PBEsol gives NbO8TiV2 (Cmm2, No. 35) (-2% strain applied along the [001] axis) a maximum first-shell Ti–neighbour separation r_max of 1.983 Å and a ⟨ε⊥⟩ of 0.608 %.
MACE-MPA-0 (machine-learned potential) gives ScMn5Sn2C2 (I4/mmm) an average volume per atom of 13.3 Å3/atom.